First-principles data

Within PBEsol with a finer k-mesh on r2SCAN+rVV10 geometries, ferroelectric orthorhombic (Pca2_1) Hf0.5Zr0.5O2(001) sandwiched between short-circuited Si-terminated CoSi2(001) electrodes (8 cation planes thick, ordered alloy, fluorite-type CoSi2 strained to fit the film, abrupt single-domain model, polarization counted from cubic fluorite, with 1/2 O added and 1/2 H added for each outermost cation at its top interface, polarized away from the top interface) (remark: not checked against measurements; the electrode is strained by up to 5.1%; an electrode reconstructed; includes any change in the interface's reconstruction) is found to have an energy of OH addition to the stoichiometric interface with respect to O2 and H2 at 0 K, uncorrected of -4.40 eV per OH added.